Computed values

Formula; Symmetry; Case; Method; Remark; Result
transition state of the gas-phase reaction CoCp(CO)2 + Si(OH)(OSiH3)3 → Co(OH)(CO)2 + Si(OSiH3)3(cyclo[CHCHCHCHCH]); -; "singlet path; second reactant: a molecular model of a lone silanol; surface modeled: silica"; ωB97X-D3(BJ); another of the model's groups binds in the highest saddle, which may lie too low; "length of the Co-C bond being cleaved 2.05 Å; Mayer bond order of the scissile cobalt–carbon bond 0.57; length of the Si-O bond being cleaved 1.80 Å; Mayer bond order of the scissile silicon–oxygen bond 0.86; distance between the Co and O atoms of the bond being made 1.91 Å; Mayer bond order of the incipient Co···O bond 0.48"
gallium zinc oxide (amorphous, 5 Ga per 1 Zn); -; "Ga atom (bonded to 4 O; 2.82 Å from the defect) at an O vacancy (charge 0; the missing O was bonded to 3 Ga and 1 Zn; nearest metals Ga at 1.4 Å, Ga at 1.8 Å, Zn at 2.6 Å, Ga at 2.8 Å and Ga at 3.5 Å)"; HSE06 on r2SCAN geometries; "such values missed their lab check; a learned potential made the glass; includes a lasting rearrangement of the glass"; ⁷¹Ga quadrupolar coupling constant C_Q 24.3 MHz
gallium zinc oxide (amorphous, 1 Ga per 1 Zn); -; "O atom (of a hydroxyl; neighbours Zn at 2.04 Å (which has 4 O), Zn at 2.08 Å (4 O), Zn at 2.15 Å (4 O); H at 0.983 Å; 0.98 Å from the defect) at interstitial H (charge +1; as a hydroxyl; nearest metals Zn at 2.4 Å, Zn at 2.5 Å, Zn at 2.5 Å, Ga at 3.0 Å and Zn at 3.0 Å)"; LAK ΔSCF on r2SCAN geometries; "a learned potential made the glass; without the cell's charged background, about 0.2 eV higher per unit of positive charge"; XPS chemical shift ΔE_b of the O 1s level relative to its mean in the defect-free film 1.59 eV
indium gallium oxide (amorphous, 1 In per 5 Ga); -; O atom (bonded to 2 In and 1 Ga at 1.81 to 2.15 Å), defect-free, quenched sample 5; r2SCAN; "such values missed their lab check; a learned potential made the glass; the sign means little, as η is near 1"; "nuclear quadrupole coupling constant C_Q of ¹⁷O 3.85 MHz; electric field gradient asymmetry parameter 0.97"
reaction Rh(EtCp)(cod)* → Rh(EtCp)* + cod* on Rh(111) precovered with 5.7 CO per nm²; -; 1.57 nm² cell, cod: 1,5-cyclooctadiene; harmonic transition-state theory on r2SCAN+rVV10//rev-vdW-DF2; "the same calculation in rev-vdW-DF2 missed its lab check on clean surfaces' barriers; the barrier may be too high, as the path starts above the reactants' lowest state; DFT didn't follow the whole path; the slab's lower magnetic state isn't used; may be too fast, as any rise to the separated fragments isn't counted"; "log10 of the forward rate coefficient in s⁻¹ at 200 °C -7.9; log10 of the forward rate coefficient in s⁻¹ at 300 °C -4.3; log10 of the forward rate coefficient in s⁻¹ at 400 °C -1.7"
RuTi; Pm-3m; osmium diffusing by the vacancy mechanism, on Ru's site, paired with a vacancy of Ru; r2SCAN; -; "Q_Bader(Os), lowest-energy state -2.01 e; magnetic moment of the osmium atom in the minimum-energy configuration 0 μB; ΔV_rel (ground state) -3.1 Å^3; shortest Os–Ti interatomic distance in the most stable configuration 2.63 Å; shortest Os–Ru interatomic distance in the most stable configuration 3.07 Å"
boron nitride (BN); F-43m; hydrogen in an interstitial position complexed with carbon at the nitrogen position, charge -1, spin 1/2, about Cs symmetry, nucleus: H with 1 N at 1.04 Å and 1 B at 1.39 Å, part of the defect, 1.39 Å from the atom with the most spin; DD-PBE0 on HSE06 geometries; this charge is never the stable one; "A_iso(¹H) 4.58 MHz; electron–nuclear dipolar coupling A_dip of ¹H (A∥ = A_iso + 2A_dip) 25.1 MHz; net spin within the atom's Voronoi cell 0.072 electrons"
palladium (Pd); Fm-3m; Sn on Pd's site at the 1/2⟨110⟩ edge dislocation, Burgers vector 1/2⟨110⟩, line along ⟨112⟩, glide plane (111), one defect per 9.5 Å of line; PBEsol; the same calculation in r2SCAN missed its lab check in other metals; binding energy to the dislocation (positive = attractive) 0.20 eV
amorphous phase of In-Ga-Zn-O with 3:1:2 cation stoichiometry; -; "O atom (bonded to 1 In, 1 Ga and 1 Zn; to 1 Ga and 2 Zn without the defect; 2.56 Å from the defect) at an O vacancy holding two H (charge 0; as two H on metals; the missing O was bonded to 2 In, 1 Ga and 1 Zn; nearest metals In at 2.0 Å, In at 2.2 Å, Ga at 2.3 Å, Zn at 2.8 Å and Ga at 3.3 Å)"; LAK on r2SCAN geometries; "such values missed their lab check; a learned potential made the glass; includes a lasting rearrangement of the glass"; nuclear quadrupole coupling constant C_Q of ¹⁷O 4.30 MHz
amorphous phase of In-Ga-Zn-O with 3:2:1 cation stoichiometry; -; "O atom (of a hydroxyl; neighbours Ga at 1.90 Å (which has 4 O), Zn at 2.00 Å (5 O); H at 1.000 Å; 1.0 Å from the defect) at interstitial H (charge +1; as a hydroxyl; nearest metals Ga at 2.2 Å, Ga at 2.4 Å, Zn at 2.5 Å, In at 3.0 Å and In at 3.0 Å), 1 eV broadening, energy scale calibrated to ZnO's measured peak"; r2SCAN with a full core hole; "such values missed their lab check; a learned potential made the glass"; "oxygen K-edge XAS onset (0.25 Mb cross-section threshold) 533.67 eV; O K-edge XAS centroid (528–548 eV) 539.63 eV; E_peak of the O K-edge absorption (single peak) 539.0 eV"
reaction Mo(PhMe)2* → Mo(cyclo[C(CH2)CHCHCHCHCH])(PhMe)* + H* on Mo(110) precovered with 1.1 PhMe per nm²; -; 1.75 nm² cell; r2SCAN+rVV10//rev-vdW-DF2; "the same calculation in rev-vdW-DF2 missed its lab check on clean surfaces' barriers; the barrier may be far too high, as the path may not begin at the reactant's lowest pose"; "activation barrier relative to the adsorbed reactant 0.43 eV; transition-state destabilisation relative to the clean surface, both energies referenced to the gas (positive = less stable) 0.40 eV"
alpha-aluminium oxide; R-3c; hafnium at the aluminum position complexed with germanium at the aluminum position, in its lowest form at each charge; HSE06; not checked against measurements; "lowest principal value of the force dipole tensor at defect charge q = 0 (positive when it dilates the crystal) 27.5 eV; intermediate principal elastic dipole component, charge 0 (sign convention: positive = expansive) 34.2 eV; elastic dipole tensor, max. principal value (q = 0, > 0 for expansion) 34.2 eV"